## Al(C$_{2}$H$_{5}$)$_{2}$F on Al-terminated ZrAl$_{3}$(110) with the ZrAl₃-type (D0₂₃) structure
detailed balance with unit sticking on optB88-vdW//rev-vdW-DF2 results
remark: the same calculation in rev-vdW-DF2 missed its lab check on binding energies; some starts fell apart, so it may be short-lived
log10 of the desorption rate constant in s⁻¹ at 200 °C: 1.0
log10 of the desorption rate constant in s⁻¹ at 300 °C: 4.0
log10 of the desorption rate constant in s⁻¹ at 400 °C: 6.1